Computed values

## BaV$_{2}$O$_{6}$·H$_{2}$O (No. 19)
r2SCAN0 results
calculated direct band gap: 6.02 eV

## tetragonal BaTiO$_{3}$ (No. 99), geometry optimized with r2SCAN
PBE0 results
calculated direct band gap: 4.50 eV
experiment: smallest direct gap = 3.05 eV (tetragonal, single crystal, 298 K, from k^2 extrapolation, optical absorption edge)